ωB97X-D3(BJ) predicts that gaseous Hf(NHSiH2NHSiH2Cl)Cp2Cl has a μ of 2.43 D.
transition-state theory on r2SCAN+rVV10 predicts that the etch step SF6(g) → 3 F (each on 2 Ag) + SF3 (near the surface, with no covalent bond to it), where the SF3 is held as a cation (SF6 breaking its S-F bond) on pristine Ag(111) surface (lateral cell area of 1.15 nm²) (remark: not checked against measurements; a structure isn't fully relaxed) has a lg(r/s⁻¹) per free surface site at 25 °C, starting from the gas at a pressure of 1 Torr of 2.1, a lg(r/s⁻¹) per free surface site at 250 °C, starting from the gas at a pressure of 1 Torr of 3.1, a lg(r/s⁻¹) per free surface site at 600 °C, starting from the gas at a pressure of 1 Torr of 4.0, a log10 of the rate coefficient in s⁻¹ for crossing the activation barrier from the adsorbed state, 25 °C of 8.3, a log10 of the rate coefficient in s⁻¹ for crossing the activation barrier from the adsorbed state, 250 °C of 10.9 and a log10 of the rate coefficient in s⁻¹ for crossing the activation barrier from the adsorbed state, 600 °C of 12.3.